Simulation summary

- rocksalt magnesium oxide, F_O–V_Mg pair, charge -1, atom: Mg with 5 O at 2.02 to 2.14 Å and 1 F at 2.18 Å, 2.2 Å from the defect: r2SCAN ground-state Bader charge of Mg 1.67 e, Mg Bader charge variation ΔQ with respect to the perfect lattice 0.00 e
- a-HfO2 slab with 6.7 surface OH per nm², reaction O-H* + HfCp(NMe2)3 → O-Hf(C5H5)(NMe2)2* + HNMe2 (HfCp(NMe2)3 = (cyclopentadienyl)tris(dimethylamido)hafnium) at a full inhibitor layer of methanethiol (bound by MeSH + OH* → CH3S* + H2O; 3.3 per nm²), 1.19 nm² cell: HSE06-D3(BJ)//r2SCAN+rVV10 (remark: not checked against measurements; a spectator ligand has slipped on or left its metal; one patch of a glass that a learned potential made) reaction energy to the adsorbed products, relative to the separated reactants -0.64 eV